First-principles data

HfTa2N (P4/nmm), (110) surface by r²SCAN => surface formation energy 2.2 J/m²
Ti15ScNaO32 (Pmm2), (0 0 1) surface by r²SCAN => surface formation energy 0.1 J/m²
V3TaB6 (Amm2), (1 1 3) surface by r²SCAN => surface formation energy 2.7 J/m²
Sc7As4Te3 (R-3m), (0001) surface by PBEsol => surface formation energy 1.0 J/m²
PbTh7O16 (Fm-3m), (100) surface by r²SCAN => surface formation energy 2.2 J/m²
TiHgCu2Se4 (P-42m), (1 1 1) surface by r²SCAN => surface formation energy 0.4 J/m²
W4Sc3CoY4O24 (Cc), (2 0 -1) surface, NM calculation by r2SCAN+rVV10 (remark: may be polar) => surface formation energy 1.7 J/m²
Be3SiAs2Se2 (P-4m2), (1 1 4) surface by r²SCAN => surface formation energy 0.8 J/m²
ZnBe3V2 (P63/mmc), (11-20) surface by PBEsol => surface formation energy 2.8 J/m²
Ni3Cu2P8 (P-1), (100) surface, no spin by r²SCAN => surface formation energy 0.3 J/m²
RuB (P-6m2), (21-31) surface by r²SCAN => surface formation energy 3.0 J/m²
ordered Cd0.5Zn0.5Te (I-42d), (1 0 3) surface by r2SCAN+rVV10 => surface formation energy 0.5 J/m²
NaZnSnSb (P212121), (010) surface by r²SCAN (remark: perhaps lowered by a distortion) => surface formation energy 0.5 J/m²
CaYTa2O3N3 (R3), (02-21) surface by r²SCAN => surface formation energy 1.5 J/m²
LiMg4HgSi (P4/mmm), (100) surface by r²SCAN => surface formation energy 0.8 J/m²
SnCdCs2 (Cmcm), (1 0 0) surface by r2SCAN+rVV10 => surface formation energy 0.2 J/m²